Calculated properties

According to optB88-vdW on rev-vdW-DF2 geometries, an ordered monolayer of the phosphonic acid C12H11O3P (R-PO(OH)2 → RPO3H* + ½ H2, R = biphenyl-4-yl) on bare Cu(100) (4.51 molecules per nm², 2 per cell) (remark: not checked against measurements; noisy by about 0.05 eV) has a Φ_bare of 4.83 eV.